DFT results

Crystal	Case	Method	Remark	log10 k_des (k_des in s⁻¹) for desorption of the intact molecule at 150 °C	log10 k_des (k_des in s⁻¹) for desorption of the intact molecule at 250 °C	log10 k_des (k_des in s⁻¹) for desorption of the intact molecule at 350 °C	log10 k_des (k_des in s⁻¹) for desorption of the intact molecule at 450 °C
amorphous SiO2 with 4.1 OH per nm²	full inhibitor layer of imidazole (bound by imidazole → imidazole*), 1.45 nm² cell, 4.8 molecules per nm²	transition-state theory on r2SCAN+rVV10	this method missed its lab check on layers' densities and losses; one patch of a glass that a learned potential made; the slab has a lower form; this layer may not form	8.1	9.8	10.9	11.7